{"formula": "BaMg₇Al₅", "sg": "Imm2", "xc": "DFT (r2SCAN)", "mean Bader charge (Ba) [e]": 0.98, "mean Bader charge (Al) [e]": -1.76}
{"formula": "CaAs2O6", "sg": "P63/mcm", "xc": "hybrid DFT (HSE06)", "theoretical band gap [eV]": 5.65}
{"formula": "Sr₂Fe₂Si₂C", "sg": "C2/m", "xc": "DFT (r2SCAN)", "remark": "metallic, and in good metals electrons carry most of the heat", "bulk over shear modulus": 1.24, "longitudinal sound speed [km/s]": 4.96, "transverse sound speed [km/s]": 3.09, "mean sound speed [km/s]": 3.41, "Debye temperature [K]": 382, "minimum lattice thermal conductivity [W/(m K)]": 0.88}
{"formula": "YbRhIn₂", "sg": "Cmcm", "xc": "DFT (r2SCAN)", "electrons per atom (filled shells, Yb 5d)": 1.8, "band centre from the Fermi level (filled shells, Yb 5d) [eV]": -3.32, "electrons per atom (filled shells, Yb 4f)": 13.7, "band centre from the Fermi level (filled shells, Yb 4f) [eV]": -0.31, "electrons per atom (filled shells, Rh 4d)": 8.5, "band centre from the Fermi level (filled shells, Rh 4d) [eV]": -2.21}
{"formula": "C₂₀H₁₉ClN₂O", "sg": "P1", "xc": "r2SCAN+rVV10", "energy above hull [meV/atom]": 158, "cohesive energy [eV/atom]": 5.06, "density [g/cm³]": 1.40}
{"formula": "CaSn₂S₄", "sg": "Pnma", "xc": "r2SCAN+rVV10", "mean Bader charge (Ca) [e]": 1.55, "mean Bader charge (Sn) [e]": 1.36, "mean Bader charge (S) [e]": -1.07}
{"formula": "Y₂Pd₄CuAs₃", "sg": "P4̄m2", "xc": "DFT (r2SCAN)", "volume [Å³ per atom]": 18.1}
{"formula": "MgAgIn₂", "sg": "R3̄m", "xc": "DFT (r2SCAN)", "colour CIELAB (L*)": 92, "colour CIELAB (a*)": 2, "colour CIELAB (b*)": -1, "colour CIELAB (C*)": 2}